{"compound": "KCuMnS2", "space_group": "Imma", "method": "DFT (PBE)", "density ρ [g/cm3]": 3.63, "E_hull (compound itself excluded from the hull) [meV per atom]": 23, "cohesive energy Ec [eV atom⁻¹]": 3.64}